DFT results

| formula | symmetry | system | functional | remark | result |
|---|---|---|---|---|---|
| the gas-phase protolysis IrF6 + HN(CH3)2 → Ir(N(CH3)2)F5 + HF | - | - | PBE0-D3(BJ)//ωB97X-D3(BJ) | the same calculation in ωB97M-V missed its lab check on activation energies; spin-contaminated; strong spin-orbit coupling is left out | activation enthalpy at 298 K relative to the separated reactants on the doublet surface 21.1 kJ mol⁻¹ |
| the gas-phase reaction InMe3(NHMe2) → InMe3 + HNMe2 | - | - | PBE0-D3(BJ) | this method missed its lab check | BDE at 298 K 74.1 kJ mol⁻¹; ΔS(298 K, 1 bar) for the reaction 162 J/(mol K) |
| H-passivated Ge(110) | - | neutral Si atom on Ge's site, surface supercell of 1.36 nm² | HSE06-D3(BJ)//r²SCAN+rVV10 | r2SCAN+rVV10 missed its lab check | total-energy difference E_surface layer − E_6th layer -0.15 eV; segregation energy from the sixth atomic layer to the second atomic layer, negative if favourable -0.02 eV; E(layer 3) − E(layer 6) 0.00 eV; energy of the atom in the fourth layer relative to the sixth layer 0.00 eV |
| monoclinic HfO2 | P21/c | interstitial C, net spin 0 μB at charge 0 and 1 μB at charge -1, in a metastable form at charge 0 | DD-r²SCAN + one-dimensional multiphonon theory with HSE06 coupling | a lower electronic state was found; one charge is never the lowest (negative U); the host also self-traps holes; other routes probably dominate; depends on where the coupling is taken; such values missed their lab check badly, and real capture can be far faster | direct NMP hole capture cross section, 300 K, charge state -1 1.1e-24 cm² |
| polar orthorhombic (Pca21) ZrO2 with Mg on 3.12% of the cation sites and compensating vacancies on 1.56% of the O sites | - | (111) film at +2% biaxial strain, one quasi-random Zr31MgO63 cell, lowest unconstrained path found for polarization reversal in 32 formula units | LDA | not checked against measurements | energy barrier to polarisation reversal, ΔE_b 9.3 meV per formula unit |
| Cu(100) whose terrace holds 3.9 F atoms per nm² | - | etch step *CuF + *F → CuF2(g) (the Cu is an adatom, and takes F from the terrace), cell area 1.01 nm² | rev-vdW-DF2//r²SCAN+rVV10 | not checked against measurements; a higher saddle may lie on the way; the open-shell product is less sure | overall activation barrier including product desorption (maximum energy increase from any state to a subsequent one) 2.98 eV |
| SiH4 adsorbate on a bare α-Al2O3(1-102) slab | - | 0.82 intact molecules per nm² | r²SCAN+rVV10 | not checked against measurements | E_slab+ads − E_slab − E_ads,free -0.90 eV |
| nitrogen incorporated in place of oxygen in a low-density amorphous InGaZnO4 network (mass density 4.75 g/cm³) | - | per-site values, averaged | HSE06 (relaxed in HSE06) | a learned potential made the glass; not checked against measurements, and a related check on crystals missed | effective correlation energy U_eff 0.47 eV |
| otherwise clean AlN(10-10) | - | reaction NH2* → NH* + H* (decomposition of an adsorbed fragment; the group's H moves to a surface N atom that is three or more bonds from its site, and its N atom bonds to a surface Al atom that is two bonds from its site) at two bonded surface atoms (Al-NH2 and N-H), 1.23 nm² cell | transition-state theory on HSE06-D3(BJ)//r²SCAN+rVV10 | r2SCAN+rVV10 missed its lab check on barriers | log k (base 10, s⁻¹) relative to an intermediate as the starting state, T = 1100 °C 7.6; log k (base 10, s⁻¹) relative to an intermediate as the starting state, T = 1350 °C 8.5; log k (base 10, s⁻¹) relative to an intermediate as the starting state, T = 1600 °C 9.1 |
| gas-phase reaction SiCl(CH3)3 + Si(NH2)(OSiH3)3 → Si(CH3)3(NH2) + SiCl(OSiH3)3 | - | second reactant: a molecular model of an amino group on oxide; surface modeled: silicon oxynitride | PBE0-D3(BJ)//ωB97X-D3(BJ) | not checked against measurements | enthalpy of the singlet transition state for step 2 of 2 relative to the separated reactants at 298 K 32.2 kJ mol⁻¹ |
| Pt substituting for one Ru atom at a depth of 4.2 Å in Ru(0001) | - | - | rev-vdW-DF2 | - | Pt z-coordinate relative to the top atoms of the clean slab (positive towards vacuum) -4.20 angstrom; off-center displacement of Pt 0.01 angstrom; nearest Pt–Ru separation 2.68 angstrom; atoms-in-molecules (AIM) charge of platinum -0.50 e; maximum atomic displacement d_max in the host 0.03 angstrom |
| Si (silicon) | - | germanium at an interstitial site, total spin moment of 0 μB in the 0 charge state and 1 μB in the -1 charge state | HSE | one charge would lose its carrier to a band; such values missed their lab check | reorganisation energy λ for q = 0, starting at the q = -1 equilibrium geometry 0.06 eV; HR factor, q = 0, starting at the q = -1 geometry 2.8; effective phonon energy ħΩ in charge state 0, along the 0/-1 configuration coordinate 20 meV; reorganisation energy λ for q = -1, starting at the q = 0 equilibrium geometry 0.05 eV; HR factor, q = -1, starting at the q = 0 geometry 2.6; effective phonon energy ħΩ in charge state -1, along the 0/-1 configuration coordinate 20 meV |